Calculated properties

gas-phase protonolysis of the Cp ligand of Ir(cod)Cp by N2H4, forming Ir(NH2NH)(cod) and CpH, cod: 1,5-cyclooctadiene; transition-state theory with Eckart tunneling on PW6B95-D3(BJ)//ωB97X-D3(BJ) (remark: the same calculation in ωB97M-V missed its lab check on rates); log10 of the rate constant in cm³ molecule⁻¹ s⁻¹ (100 °C, high-pressure limit) -34.0; log10 of the rate constant in cm³ molecule⁻¹ s⁻¹ (200 °C, high-pressure limit) -29.9; log10 of the rate constant in cm³ molecule⁻¹ s⁻¹ (300 °C, high-pressure limit) -27.3; log10 of the rate constant in cm³ molecule⁻¹ s⁻¹ (400 °C, high-pressure limit) -25.4
bare (001)-oriented monoclinic ZrO2 surface, ordered monolayer of the phosphonic acid C4H11O3P (R-PO(OH)2 → RPO3H* + H*, R = butyl, H* on a surface anion), packing density 3.73 molecules/nm², 1 per supercell; rev-vdW-DF2 (remark: this kind of calculation missed its lab check; such tilts were far too large); tilt of the tails from the surface normal 38 degrees
a-GaZnO (Ga:Zn = 5:1), H atom (neighbours Ga at 1.62 Å (which has 4 O), Ga at 1.80 Å (3 O); nearest O at 2.52 and 2.63 Å) at an O vacancy holding one H (charge 0; as H on metal; the missing O was bonded to 3 Ga and 1 Zn; nearest metals Ga at 1.6 Å, Ga at 1.9 Å, Ga at 2.0 Å, Zn at 2.6 Å and Ga at 3.5 Å); HSE06 on r2SCAN geometries (remark: a learned potential made the glass; this form is never the stable one in HSE06); net s spin on the atom (in its PAW sphere) 0.029 electrons
amorphous InGaZnO4 quenched at 3 K/ps, O atom (bonded to 1 In and 2 Ga; 2.68 Å from the defect) at interstitial H (charge +1; as a hydroxyl; nearest metals Ga at 2.2 Å, Zn at 2.4 Å, Zn at 2.4 Å, Zn at 2.5 Å and In at 2.7 Å); HSE06 on r2SCAN geometries (remark: such values missed their lab check; a learned potential made the glass); quadrupole coupling C_Q of ¹⁷O 5.86 MHz
Co (P63/mmc), stretched equally in all directions within (10-10), thickness unconstrained; DFT-PBEsol; strain normal to the plane (at 0.8% biaxial strain) -0.6 %; strain normal to the plane (at 2% biaxial strain) -1.5 %; strain normal to the plane (at 4% biaxial strain) -2.9 %; strain normal to the plane (at 6% biaxial strain) -4.3 %
gaseous NbF2Cl3, name: trichlorodifluoroniobium; binary-encounter-Bethe (BEB) theory on Hartree-Fock orbitals with an ωB97M-V threshold (remark: not checked against measurements); total electron-impact ionization cross section at 15 eV 0.741 Å²
HF2⁻-mediated Si–N bond scission in the SiCN model cluster Si(OH)3-N(CH3)SiH3 in water, associative pathway, 3 additional explicit waters, etchant concentration 1 mol/L; LC-ωPBE-D3(BJ)/SMD//B3LYP-D4 (remark: this method missed its lab check; ωB97M-V's Si-N barriers are far below those from measured etch rates); Gibbs energy barrier at 25 °C (largest rise from the reactants or any minimum reached first) 56.5 kJ/mol; log10 of the Eyring rate per bond in s⁻¹ (25 °C, 1 mol/L of etchant) 2.9
acetic-acid-assisted hydrolysis of the Si-O bond in Si(OSiH3)2F-OSiH3, a cluster model of SiO2, in aqueous solution, 3 added explicit waters, c(etchant) = 1 mol/L, associative path instead of the lowest path located; r2SCAN-D4/SMD//B3LYP-D4 (remark: this method missed its lab check); Gibbs energy barrier at 25 °C (largest rise from the reactants or any minimum reached first) 54.4 kJ/mol